{"compound": "monoclinic hafnium(IV) oxide", "system": "B(i), N↑ − N↓ equivalent to 0 μB at q = +1 and 1 μB at q = 0", "method": "DD-r²SCAN", "remark": "one charge is never the lowest (negative U); such values missed their lab check", "E_opt (vertical), electron photoionization to the conduction band from charge 0 [eV]": 2.67}